PBE0-D3(BJ)//ωB97X-D3(BJ) run on gas-phase negative ion formation via e⁻ + FeH2(CO)4 → FeH(CO)4 + H⁻ (remark: not checked against measurements) finished: minimum energy thermochemically required for the reaction at 0 K = 2.03 eV
r2SCAN+rVV10 run on B1 MgO with 4 substitutional Be on the Mg sublattice per 16-formula-unit supercell, (001) film in coherent epitaxy on NbN, one quasi-random atomic arrangement of symmetry P1 (remark: not checked against measurements; the rock-salt cell is far from its ideal form) finished: energy cost of straining the stress-free cell = 66.2 meV per formula unit, average in-plane stress σ_avg (> 0 for tension) = 3.4 GPa, biaxial epitaxial strain η (negative = compressive, positive = tensile) = 5.99 %
a collision-limit estimate on CCSD(T)//PBE0-D3(BJ) with Lindemann falloff run on gas-phase reaction Si(CH3)3(N(CH3)2) → Si(CH3)3(N(CH2)(CH3)) + H (remark: not checked against measurements) finished: log k upper limit (base 10, k in s⁻¹) at 300 °C and 100 Pa N2 = -17.1
rev-vdW-DF2 run on N(CH3)2(ads) on TiSi2(111) (C54 phase, Si termination) with a precoverage of 8.8 Si/nm², 1.36 nm² of surface per periodic cell (remark: this method missed its lab check on clean surfaces) finished: formation energy referenced to gas-phase CH4, NH3 and H2 = 1.09 eV, shift in adsorption energy vs. the clean surface (positive if weaker) = 0.13 eV
r2SCAN run on amorphous In-Ga-Zn oxide (In:Ga:Zn = 1:2:1), O atom (bonded to 3 Ga and 1 Zn; 3.54 Å from the defect) at interstitial H (charge -1; as H on metal; nearest metals Ga at 1.7 Å, Zn at 1.7 Å, Ga at 2.5 Å, Zn at 2.7 Å and Ga at 3.0 Å) (remark: such values missed their lab check; a learned potential made the glass; usually not the lowest form at this charge; includes a lasting rearrangement of the glass) finished: ¹⁷O quadrupolar coupling constant C_Q = 2.71 MHz, electric field gradient asymmetry parameter = 0.32
scalar-relativistic Hartree-Fock run on pair of neutral F and Ir atoms in vacuum, lowest electronic state obtained, classical binary collision, repulsive part of the potential only, energy in the centre-of-mass frame (remark: not checked against measurements) finished: momentum-transport cross section for collisions at 100 eV = 3.06 Å², momentum-transport cross section for collisions at 300 eV = 1.88 Å², momentum-transport cross section for collisions at 1000 eV = 1.00 Å², momentum-transport cross section for collisions at 3000 eV = 0.496 Å²
rev-vdW-DF2 run on dissociation of adsorbed CH3CHCH2 into adsorbed CH3CHCH and H on the Al/Ni-terminated NiAl(110) surface (remark: this method missed its lab check) finished: intrinsic activation energy of the surface step, from the adsorbed reactant = 0.78 eV, transition-state level on the energy profile, with the gas-phase reactant as zero = 0.36 eV
r2SCAN-D4//PBE0-D3(BJ) run on the gas-phase reaction Al(C2H5)2(CH3) → Al(C2H5)(CH3) + C2H5 (remark: not checked against measurements) finished: ΔH_rxn at 298 K = 290.7 kJ mol⁻¹
transition-state theory on optB88-vdW//r2SCAN+rVV10 run on amorphous Si3N4 with surface densities of 4.3 NH2 and 4.3 NH per nm², reaction [C4H7O2]* + HfCp(NMe2)3 → NMe2* + [C4H7O2]Hf(C5H5)(NMe2)2 (HfCp(NMe2)3 = (cyclopentadienyl)tris(dimethylamido)hafnium) at a full inhibitor layer of butanoic acid (bound by nPrCOOH + NH2* → C4H7O2* + NH3; 4.3 per nm²), cell footprint 1.16 nm², gas pressure set to 10 Pa (remark: not checked against measurements; from a constrained structure, not a true saddle; its edge-sharing tetrahedra may be unusually reactive; one patch of a glass that a learned potential made; the final products' energy is unknown; the slab has a lower form; with estimated vibrations) finished: log10 of net reaction events per site per second at 150 °C, disregarding competing reactions = -73.3, log10 of net reaction events per site per second at 250 °C, disregarding competing reactions = -60.1, log10 of net reaction events per site per second at 350 °C, disregarding competing reactions = -51.1
rev-vdW-DF2 run on cyclo[C(CH)CHCHCHCH]* on Ir(211) (remark: this method missed its lab check) finished: ΔEf [CH4(g)/H2(g) reference] = 4.70 eV
HSE06 on r2SCAN+rVV10 geometries run on rock salt AlN with Be on 4.17% of the cation sites and Hf on 4.17% of the cation sites, stress-free, one quasi-random Al44Be2Hf2N48 cell (remark: this method missed its lab check) finished: calculated band gap (counting any defect levels) = 4.3 eV
ωB97X-D3(BJ) run on gaseous CdI, name: cadmium monoiodide finished: Hirshfeld charge q(Cd) = 0.30 e, Hirshfeld charge q(I) = -0.30 e, spin population (Hirshfeld) of the cadmium atom = 0.77, spin population (Hirshfeld) of the iodine atom = 0.23
PBEsol ΔSCF on r2SCAN geometries run on wurtzite aluminum nitride in No. 186, boron substituting for aluminum, charge 0, atom: N with 1 B at 1.68 Å and 3 Al at 1.93 to 1.94 Å, 1.7 Å from the defect (remark: such values missed their lab check) finished: N 1s core-level binding energy shift from the defect-free crystal = 0.26 eV
harmonic transition-state theory on RPBE//rev-vdW-DF2 run on MoO2Br* → MoOBr* + O* on the Si-terminated Mo3Si(110) surface finished: decadic logarithm of the forward rate coefficient in s⁻¹ at 200 °C = 6.1, decadic logarithm of the forward rate coefficient in s⁻¹ at 300 °C = 7.3, decadic logarithm of the forward rate coefficient in s⁻¹ at 400 °C = 8.2, lg(k_rev/s⁻¹) at 300 °C, site-normalised, unit coverages = 7.6
r2SCAN run on t-phase (P42/nmc) ZrO2 with Ta dopants on 12.5% and compensating vacancies on 3.12% of the cation sublattice, 0 GPa, Zr27Ta4O64 quasirandom supercell, single configuration (remark: the same calculation in r2SCAN+rVV10 missed its lab check) finished: ΔE relative to the polar Pca2_1 phase = 20.8 meV per formula unit
HSE06 ΔSCF on r2SCAN+rVV10 geometries run on hydroxylated monoclinic HfO2(-111), with 2.3 terminal OH and 2.3 bridging OH per nm², surface Hf atom (bonded to 6 O, and to O of the adsorbate; 2.0 Å below the adsorbate-free surface's top heavy atom) beside intact adsorbed hexafluoroacetylacetone (enol), coverage 0.76 per nm² (remark: its lab check passed, but had no case like this; its calibration, in a metal, may not carry over; at best metastable, as a reacted form is lower; a bond of the surface opens; less sure for a transition metal in a compound) finished: Hf 4f7/2 core-electron binding energy (CEBE) from the adsorbate-free substrate's vacuum level on a scale anchored to one measured line = 21.38 eV
r2SCAN+rVV10 run on a-SiBCN (8 at.% H, Si28B24N54C8H10 supercell), reaction Si-C + H2O → Si-OH + H-C of one molecule with one Si-C bond, pre-reactive complex, one typical scissile bond (1.81 Å), attack at Si bearing 2 N and 2 C, leaving-group C attached to 2 B and 2 Si at 81°, 104° and 132° to the scissile bond (remark: the glass is a bond-switching model) finished: interatomic distance from the attacked Si center to the leaving-group C = 1.81 angstrom, Si–O_mol distance at the attacked Si = 3.91 angstrom, d(O_molecule–H_transferred) = 0.98 angstrom, r(leaving C···transferred H) = 3.38 angstrom
ωB97M-V//ωB97X-D3(BJ) run on gaseous InPhCl, name: chloro(phenyl)indium (remark: not checked against measurements) finished: first adiabatic ionization energy = 6.78 eV
r2SCAN+rVV10 run on a shorted capacitor of polar (Pca21) HfO2 (001) between Mo(110) electrodes, 8 cation planes thick, bcc Mo strained to fit the film, abrupt single-domain model, polarization counted from cubic fluorite, at the interface that the polarization points toward (remark: not checked against measurements) finished: N_contacts/A for O(film)–Mo(electrode) = 8.9 per nm², shortest contact distance between film O and electrode Mo atoms = 2.06 angstrom, average contact length d_avg from oxygen in the film to molybdenum in the electrode = 2.14 angstrom, N_contacts/A for Hf(film)–Mo(electrode) = 28.0 per nm², shortest contact distance between film Hf and electrode Mo atoms = 2.82 angstrom, average contact length d_avg from hafnium in the film to molybdenum in the electrode = 3.23 angstrom
r2SCAN run on TiN (titanium nitride) in No. 225, oxygen interstitial, O at its preferred site, with 4 Ti and 4 N in its coordination shell finished: O LVM energy (lowest of 3 modes, fixed host) = 86 meV, O vibrational energy ħω (middle of three modes, frozen host lattice) = 86 meV, highest vibrational mode energy ħω of O (host atoms fixed) = 86 meV
r2SCAN ΔSCF on r2SCAN+rVV10 geometries run on pristine β-Ga2O3(010), C atom (in C2H5S; bonded to 3 H and C) of reacted EtSH (split into C2H5S (on Ga) and H (on O)), θ = 0.73 nm⁻² (remark: not checked against measurements; the surface is metastable, as it has a lower form; other products may be lower) finished: binding-energy shift of the C 1s photoelectron peak relative to C attached to 3 H and one C in gaseous ethanethiol = -0.23 eV, initial-state part of the C 1s shift (relative to C bonded to 3 H and C in gaseous EtSH) = 0.83 eV, final-state (screening) part of the C 1s shift (relative to C bonded to 3 H and C in gaseous EtSH) = -1.06 eV
r2SCAN run on amorphous gallium-zinc oxide (5:1 Ga:Zn), O atom (bonded to 2 Ga and 1 Zn; to 3 Ga without the defect; 2.82 Å from the defect) at an O vacancy holding one H (charge +1; as H on metal; the missing O was bonded to 2 Ga and 1 Zn; nearest metals Ga at 1.9 Å, Ga at 2.0 Å, Ga at 3.2 Å, Ga at 3.3 Å and Zn at 3.5 Å) (remark: not checked against measurements; a learned potential made the glass; without the cell's charged background, about 0.2 eV higher per unit of positive charge; with the core hole its sign may differ) finished: O 1s binding energy shift without final-state effects, relative to the O average in the defect-free film = -0.28 eV, initial-state oxygen 1s core-electron binding energy minus that of the same atom without the defect = 0.06 eV
PBEsol run on (101) surface of α-cristobalite SiO2 with 4.9 Q³ silanols/nm², band of the Hf-O stretch of OH bonded to Hf (mixed with the Zr-O stretch of O bonded to Hf and Zr; one mode per cell) at the reacting site after the step Hf-O-H* + ZrCl4 → Hf-O-ZrCl3* + HCl (earlier: HfCl4 binds at O-H and loses Cl as HCl, then H2O replaces the grafted group's Cl with OH, releasing HCl (three times)), cell covering 1.6 square nanometres (remark: such values missed their lab check in r2SCAN+rVV10; the product may have lower forms) finished: harmonic frequency = 633 1/cm
LDA run on wurtzite BeO containing 25 at.% magnesium relative to total cations, fully relaxed, single Be36Mg12O48 SQS, single domain (remark: not checked against measurements) finished: e33 = 1.43 C/m², e31 = -0.59 C/m², e15 = -0.27 C/m², effective piezoelectric stress coefficient e31,f of a clamped film = -1.15 C/m²
r2SCAN+rVV10 run on one W atom on suspended single-layer 1H-MoSe2 with two adjacent Se2 double vacancies, each an empty column, adatom at its adsorption site, supercell with 77 sheet atoms finished: highest occupied eigenvalue aligned to the electrostatic vacuum potential on the atom's side = -5.05 eV, lowest unoccupied level relative to vacuum on the atom side = -4.65 eV
CCSD(T)//PBE0-D3(BJ) run on gas-phase reaction SbH2(NiPr2) → SbH2(NHiPr) + propene (remark: not checked against measurements) finished: enthalpy of activation, ΔH‡, at T = 298 K for one step = 259.2 kJ mol⁻¹
optB88-vdW//rev-vdW-DF2 run on MoH(EtCp) adsorbed on Mo(110) (remark: the same calculation in rev-vdW-DF2 missed its lab check) finished: formation energy E_f with respect to solid molybdenum and gaseous CH4 and H2 = 4.99 eV
HSE06 + transition-state theory with a kT/h prefactor run on unsaturated As bond with As, Ga and In back-bonds, one each, near the interface of Al2O3 on As-terminated In0.5Ga0.5As(001), 1.4 Å into the In0.5Ga0.5As from interface 2, the lower As-terminated (001) face of In0.5Ga0.5As against Al2O3, total charge 0, reaction: among the atoms of As• + HCl, a step that breaks As-H and forms As-H (remark: one path at one site in one model; a more direct path may be much lower; the dangling bond's spin starts on another atom; not checked against measurements) finished: log10 of the zero-point-energy-corrected forward reaction frequency in Hz (s⁻¹) at 125 °C = -6.1, log10 of the zero-point-energy-corrected forward reaction frequency in Hz (s⁻¹) at 400 °C = 1.9, log10 of the ZPE-corrected reverse rate constant in s⁻¹ at 125 °C = -7.0, log10 of the ZPE-corrected reverse rate constant in s⁻¹ at 400 °C = 1.4
r2SCAN+rVV10 run on rebonded SB steps on clean Si(001)-(2×1), reaction SiH3Cl(g) → SiH2Cl* + H* (dissociative adsorption) at two neighbouring rebonded atoms at a step's foot (bare Si and bare Si), cell cross-section 4.73 nm² parallel to the surface (remark: not checked against measurements; the steps were kept buckled, though a level form with spins is lower in some methods) finished: adsorption energy of the reactant before it reacts (negative values mean binding) = -0.49 eV
r2SCAN run on amorphous indium-zinc oxide (1:5 In:Zn), Zn atom (bonded to 3 O; to 4 O without the defect; 3.06 Å from the defect) at an O vacancy holding one H (charge -1; as H on metal; the missing O was bonded to 1 In and 3 Zn; nearest metals Zn at 1.8 Å, Zn at 2.2 Å, In at 2.3 Å, Zn at 2.5 Å and Zn at 3.1 Å) (remark: not checked against measurements; a learned potential made the glass; it may ionize in a larger cell; metals trap two of the electrons, and in HSE06 such forms are almost never as stable as charge +1; without the cell's charged background, about 0.2 eV higher per unit of positive charge; with the core hole its sign may differ) finished: Zn 1s binding energy shift without final-state effects, relative to the Zn average in the defect-free film = 0.78 eV, initial-state zinc 1s core-electron binding energy minus that of the same atom without the defect = 0.63 eV
rev-vdW-DF2 run on CHNC(CH3)NC(ads) on Ru(0001) finished: nearest surface Ru distance from adsorbate C = 2.03 angstrom, nearest surface Ru distance from adsorbate N = 2.00 angstrom, max. C-N bond length (adsorbate) = 1.37 angstrom, C–C bond length in the adsorbate = 1.49 angstrom
transition-state theory on HSE06-D3(BJ)//r2SCAN+rVV10 with a CCSD(T) cluster correction run on Cl-covered Ge(111), reaction H2(g) + Cl* → H* + HCl(g) (exchange with a surface group; the two bonds swap partners) at a surface Ge atom, 1.25 nm² cell (remark: not checked against measurements) finished: log rate (base 10, s⁻¹ per free site) with the gas at 1 Torr as the initial state, at 300 °C = -16.6, log rate (base 10, s⁻¹ per free site) with the gas at 1 Torr as the initial state, at 400 °C = -13.5, log rate (base 10, s⁻¹ per free site) with the gas at 1 Torr as the initial state, at 500 °C = -11.3